Calculated properties

1. gaseous WCl5(NMe3), name: pentachloro(trimethylamine)tungsten: G0W0@ωB97X-D3(BJ)//ωB97X-D3(BJ) (remark: not checked against measurements) vertical ionization energy from occupied level 19 (counted from the HOMO, degenerate levels as one) 15.1 eV, vertical ionization energy from occupied level 20 (counted from the HOMO, degenerate levels as one) 17.0 eV, vertical ionization energy from occupied level 21 (counted from the HOMO, degenerate levels as one) 17.7 eV, vertical ionization energy from occupied level 22 (counted from the HOMO, degenerate levels as one) 21.0 eV, vertical ionization energy from occupied level 23 (counted from the HOMO, degenerate levels as one) 23.8 eV, vertical ionization energy from occupied level 24 (counted from the HOMO, degenerate levels as one) 24.2 eV
2. amorphous oxide of Ga and Zn in the atomic ratio 2:1, O atom (bonded to 1 Ga and 2 Zn; 2.81 Å from the defect) at interstitial H (charge -1; as H on metal; nearest metals Ga at 1.6 Å, Zn at 1.8 Å, Zn at 3.0 Å, Ga at 3.4 Å and Ga at 3.4 Å): r²SCAN (remark: not checked against measurements; a learned potential made the glass; usually not the lowest form at this charge; without the cell's charged background, about 0.2 eV higher per unit of positive charge; with the core hole its sign may differ) O 1s XPS binding energy shift (initial-state approximation) referenced to the mean of all O sites in the defect-free film -0.57 eV, ΔE_B(O 1s, initial state) with respect to the same site in the defect-free cell -0.22 eV
3. gas-phase metathesis (C5H5)Ru(CO)₂(C₂H₅) + GeH4 → (C5H5)Ru(CO)₂H + GeH3CH2CH3: r2SCAN-D4//ωB97X-D3(BJ) (remark: not checked against measurements; part of the path wasn't followed, so the barrier may be higher) singlet TS enthalpy relative to isolated reactants (T = 298 K) 177.5 kJ/mol
4. SiHCl3* → SiCl3* + H* on the Si-terminated tetragonal MoSi2(112) surface with 8.1 CO/nm² preadsorbed, surface cell area 1.24 nm²: r2SCAN+rVV10//rev-vdW-DF2 (remark: the same calculation in rev-vdW-DF2 missed its lab check on clean surfaces' barriers; the layer has a lower arrangement that the search missed; the surface itself rearranges; counts from the reactant's rearranged layer; the top may be too high, as its layer is in a higher form than the reactant's; may include a further rebuilding of the surface; only an estimate, as no saddle converged) TS energy shift, covered minus clean surface, gas-referenced 0.20 eV
5. individual W adatom at the Al(111) B-step with triangular microfacets: GGA-PBEsol (remark: the same calculation in r2SCAN+rVV10 missed its lab check on metal adatoms; the adatom is metastable, as it's lower once it enters or rearranges the surface; the adatom is partly embedded, or the surface buckles under it) adatom binding energy at the foot of the step, relative to the free atom (negative if bound) -6.577 eV
6. amorphous oxide of In and Zn in the atomic ratio 1:2, O atom (neighbours Zn at 1.84 Å (which has 3 O), Zn at 1.89 Å (4 O), In at 2.02 Å (5 O); 3.56 Å from the defect) at an O vacancy (charge 0; the missing O was bonded to 1 In and 3 Zn; nearest metals Zn at 1.7 Å, In at 2.4 Å, Zn at 2.4 Å, Zn at 2.7 Å and Zn at 3.0 Å): LAK ΔSCF on r2SCAN geometries (remark: not checked against measurements; a learned potential made the glass) O 1s XPS binding energy shift vs. the mean over O atoms in the defect-free film 0.04 eV
7. H-terminated Ge(111), reaction Ga(CH3)3(g) + H* → Ga(CH3)2* + CH4(g) (exchange with a surface group; the two bonds swap partners) at a surface Ge atom, 1.25 nm² surface cell: RPBE//r2SCAN+rVV10 (remark: not checked against measurements) reactant adsorption energy (negative if bound) 0.19 eV, E_rxn (separated products vs. separated reactants) -0.79 eV, E_rxn with the gaseous product still adsorbed, relative to the separated reactants -0.60 eV, energy needed to release the adsorbed product into the gas phase -0.20 eV
8. bare wurtzite ZnO(10-10), reaction InMe3 → InMe2* + Me* (dissociative adsorption), 1.34 nm² cell: ωB97M-V//r2SCAN+rVV10 (remark: r2SCAN+rVV10 missed its lab check on barriers; a lower path may exist) activation barrier relative to the adsorbed state 0.68 eV, transition-state energy relative to the separated reactants -1.17 eV, reverse activation barrier E_a(rev) 0.82 eV